Q: What does r2SCAN give for an interstitial F atom in monoclinic IGZO [P2/m, no. 10] (Ga and Zn ordered in rows, charge -1, Cs symmetry, atom: the defect's F, with 1 Ga, 2 Zn and 6 O as neighbours)?
A: The maximum eigenvalue of the atom's 3×3 on-site Hessian block (all other atoms frozen) is 15.3 eV/Å², the middle eigenvalue of the on-site force-constant matrix with all other atoms held fixed is 15.2 eV/Å² and the self-force constant along the softest principal axis with the rest of the lattice frozen is 5.78 eV/Å².

Task: estimate the r2SCAN result for a normal near-interface Si-Si bond with S introduced at the site in model 2 of the SiO<sub>2</sub>/Si(001) stack (1.9 Å from interface 1 on the Si side) (remark: one site in one model; the passivant doesn't stay bonded at the defect; the defect moves or rebonds away from this site; not checked against measurements).
Answer: passivation reaction energy (negative if exothermic) exchanging atoms with orthorhombic S8 (Fermi level at mid-gap of Si) -0.49 eV and passivation reaction energy (negative if exothermic) from H2S, releasing H2 (Fermi level at mid-gap of Si) -0.21 eV

Task: estimate the HSE06 + Boltzmann transport with a constant mean free path result for rhombohedral intermetallic Nb<sub>2</sub>Be<sub>17</sub> [R-3m, no. 166] (r2SCAN-relaxed structure) (remark: the same calculation in r2SCAN missed its lab check).
Answer: Hall carrier density at 295 K from the absolute value of the average Hall coefficient 2.08 ×10²² cm⁻³ and μ<sub>H</sub>(295 K) per nm of mean free path 1.97 cm²/Vs

Task: estimate the optB88-vdW//rev-vdW-DF2 result for the transfer of one oxygen atom from HCO* to the surface, leaving CH*, on Co/Si-terminated CoSi(100) with Si preadsorbed at an areal density of 13.7 nm⁻² (1.17 nm² surface supercell) (remark: the same calculation in rev-vdW-DF2 missed its lab check on clean surfaces' barriers; the barrier may be far too high, as the path may not begin at the reactant's lowest pose).
Answer: transition-state energy relative to the separately adsorbed products 2.47 eV

Q: What does a collision-limit estimate on r²SCAN-D4//PBE0-D3(BJ) give for the gas-phase reaction GeMe3(NEtMe) → GeMe3 + NEtMe (remark: not checked against measurements)?
A: The log₁₀ of the upper-bound high-pressure-limit rate coefficient in s⁻¹ at 200 °C is -11.4, the log₁₀ of the upper-bound high-pressure-limit rate coefficient in s⁻¹ at 300 °C is -6.0 and the log₁₀ of the upper-bound high-pressure-limit rate coefficient in s⁻¹ at 400 °C is -2.2.

Q: What does B2GP-PLYP-D3(BJ)//ωB97X-D3(BJ) give for the gas-phase dissociation ReO3Br → ReO2Br + O (remark: not checked against measurements)?
A: The bond dissociation energy at 0 K is 6.18 eV.

Task: estimate the RPBE result for Ag_4 cluster adsorbed on Ir(111) (most stable configuration found, no reaction with the surface) (remark: the same calculation in r2SCAN+rVV10 missed its lab check).
Answer: per-atom dissociation energy of the supported cluster into isolated adatoms 0.03 eV, detachment energy of one atom to an isolated adatom 0.03 eV, formation energy per atom with respect to bulk metal -0.06 eV, mean adsorption energy per atom relative to free atoms (positive = exothermic) 2.07 eV and fragmentation energy into adsorbed clusters of 2 and 2 atoms 0.11 eV

Task: estimate the HISS + transition-state theory with a kT/h prefactor result for a Si dangling bond (backed by three C) near the interface of SiO2 on the polar faces of 4H-SiC (0.8 Å into the 4H-SiC from interface 1, the Si face, (0001), of 4H-SiC against SiO2, total charge -1, reaction: Si-H + H in a bond of the channel → bare Si + H2) (remark: one path at one site in one model; the bonds that change differ from those named; an end point may not be fully relaxed; more than one step, with one saddle converged; the reactants have a lower arrangement; the same calculation in HSE06 missed its lab check).
Answer: base-10 logarithm of the zero-point-corrected forward rate in s⁻¹ at 125 °C 9.9 and base-10 logarithm of the zero-point-corrected forward rate in s⁻¹ at 400 °C 11.4

Task: estimate the PBEsol result for the band of the Si-O stretch of OH bonded to Si (mixed with the bend of OH bonded to Si; motion of the slab's own bonds; the lower in wavenumber of 2 such; 7 modes per cell) on Q³ α-cristobalite SiO<sub>2</sub>(101) surface (4.9 SiOH nm⁻²) (1.6 nm² supercell) (remark: such values missed their lab check in r2SCAN+rVV10).
Answer: mean harmonic wavenumber weighted by IR intensity 876 cm⁻¹

Q: What does r²SCAN ΔSCF on r²SCAN+rVV10 geometries give for an F atom (in F5W; bonded to W; F-W 1.91 Å; one of 3 alike) of reacted WF6 (split into F5W (on Si) and F (on Si)) on bare NiSi(010), in the setting Pnma, whose b is the shortest axis (coverage 0.89 per nm²) (remark: its lab check passed, but had no case like this; the thin slab distorts; the surface is metastable, as it has a lower form; other products may be lower)?
A: The Fermi-referenced F 1s XPS binding energy calibrated to a single measured peak is 684.33 eV.

Task: estimate the PBEsol ΔSCF on r²SCAN+rVV10 geometries result for a surface Si atom (bonded to Cl and 3 Si; 2.1 Å below the surface's top heavy atom; one of 9 alike) of Si(111), with one Cl on each top Si atom.
Answer: Si 2p3/2 XPS binding energy on the vacuum scale with single-line experimental calibration 105.85 eV and Si 2p3/2 relative binding energy (substrate line set to zero) 0.71 eV

Q: What does binary-encounter-Bethe (BEB) theory on Hartree-Fock orbitals with an ωB97M-V threshold give for gaseous SbCl2(OEt) (name: dichloro(ethoxo)antimony) (remark: not checked against measurements)?
A: The total ionisation cross section σ<sub>ion</sub> for 100 eV electrons is 15.9 Å², the total ionisation cross section σ<sub>ion</sub> for 200 eV electrons is 12.5 Å², the total ionisation cross section σ<sub>ion</sub> for 500 eV electrons is 7.28 Å² and the total ionisation cross section σ<sub>ion</sub> for 1000 eV electrons is 4.39 Å².

Task: estimate the B2GP-PLYP-D3(BJ)//ωB97X-D3(BJ) result for the gas-phase dissociative electron attachment e⁻ + GeMe2(NH2) → GeMe(NH2) + CH3⁻ (remark: not checked against measurements).
Answer: reaction threshold energy from thermochemistry at 0 K 1.51 eV

Q: What does RPBE + transition-state theory with r²SCAN vibrations give for an Al self-interstitial in orthorhombic intermetallic ZrAl [Cmcm, no. 63] (remark: the same calculation in r2SCAN missed its lab check on diffusion in compounds)?
A: The log₁₀ of the defect's own diffusivity parallel to c (cm²/s, not multiplied by defect concentration) at 300 °C is -12.1.

Q: What does TASK on r²SCAN geometries give for R3m InGaZnO<sub>4</sub> with 11.1% of the Zn atoms replaced by Hf (1.4×10²¹ cm⁻³) (layered Ga/Zn ordering, periodically repeated neutral impurities, r2SCAN lattice of the pure host crystal, spin-orbit coupling not included) (remark: not checked against measurements)?
A: The Fermi energy E<sub>F</sub> above the conduction-band minimum (CBM) is 1.767 eV.

Task: estimate the r²SCAN+rVV10 result for polar o-Hf<sub>0.5</sub>Zr<sub>0.5</sub>O<sub>2</sub> with 6.25% of the cations replaced by Si (epitaxially strained to the (001) plane of the polar phase at +2% biaxial strain, in its own lowest-energy orientation, single Hf<sub>15</sub>Zr<sub>15</sub>Si<sub>2</sub>O<sub>64</sub> SQS).
Answer: Q<sub>Bader</sub>(Si), mean 3.31 e, Q<sub>Bader</sub>(Hf), mean 2.73 e, Q<sub>Bader</sub>(Zr), mean 2.69 e and Q<sub>Bader</sub>(O), mean -1.37 e